First-principles data

At the PBEsol level, VPtTe4 [P2/m, #10] shows a d_min(Pt–first shell) of 2.665 Å and a d_max from Pt to its first coordination shell of 2.727 Å.
According to PBE, IrPt [C2/m, #12] has a d_min(Pt–first shell) of 2.727 Å and a d_max from Pt to its first coordination shell of 2.811 Å.